Calculated properties

Compound, Case, Method, Remark, "Segregation energy E_seg (zero: solute substituting in bulk TiSi₂, negative: bound) [eV]"
substitutional Al on Ti sites at the (011) twin boundary of C54-TiSi₂, "substituting on the most open Ti site, one solute atom per 1.13 nm², with a the shortest axis and c the longest", DFT-r2SCAN, not checked against measurements, -0.52
substitution of Ti by S at the coherent interface formed by C54 TiSi₂(001) and the O-terminated (0001) surface of α-quartz SiO₂, "substituting on the most compressed Ti site, one solute atom per 0.59 nm², matched at 1:1 surface cells, rotated by 0.1°, SiO2 strained by -2.9% and -3.4%, with a the shortest axis and c the longest", DFT-r2SCAN, "not checked against measurements; an idealized interface, with no sites tried inside the SiO2; it has split into two defects; the solute relaxes over 1 Å off that site", -2.83